DFT (r2SCAN) predicts that Mg-doped wurtzite ZnS with Mg on 16.7% of cation sites (stress-free, one quasi-random Zn40Mg8S48 cell) (remark: not checked against measurements) has an electromechanical coupling coefficient k_t² of 0.6 %.

DFT-LDA gives wurtzite ZnO co-doped with Na (25% of cation sites) and Al (25% of cation sites) (stress-free, one quasi-random Zn24Na12Al12O48 cell) (remark: not checked against measurements) an electromechanical coupling coefficient k_t² of 12.7 %.

r2SCAN+rVV10 gives wurtzite ZnO with Ga on 12.5% of the cation sites and compensating vacancies on 6.25% of the cation sites (stress-free, one quasi-random Zn39Ga6O48 cell) (remark: not checked against measurements) an electromechanical coupling coefficient k_t² of 11.3 %.

DFT-LDA predicts that wz-ZnO with Sc and compensating vacancies on 12.5% and 6.25% of the cation lattice sites, respectively (stress-free, one quasi-random Zn39Sc6O48 cell) (remark: not checked against measurements) has an electromechanical coupling coefficient k_t² of 13.8 %.

r2SCAN+rVV10 gives Li-substituted wurtzite ZnO, 4.17% on cation sites, with 2.08% of O sites vacant to compensate (stress-free, one quasi-random Zn46Li2O47 cell) (remark: not checked against measurements) an electromechanical coupling coefficient k_t² of 8.9 %.

hybrid DFT (HSE06) gives wz-ZnO with Ce and compensating vacancies on 2.08% and 2.08% of the cation lattice sites, respectively (stress-free, one quasi-random Zn46CeO48 cell) (remark: not checked against measurements) an electromechanical coupling coefficient k_t² of 7.0 %.

DFT-LDA predicts that Mg-doped wurtzite ZnS with Mg on 33.3% of cation sites (stress-free, one quasi-random Zn32Mg16S48 cell) (remark: not checked against measurements) has an electromechanical coupling coefficient k_t² of 1.5 %.